Computed values

* D022 VAl3, under biaxial strain of +3% in the (001) plane: MACE-MPA-0 (machine-learned potential) energy relative to the unstrained cell 19.77 meV/atom, mean in-plane stress, positive in tension 6.816 GPa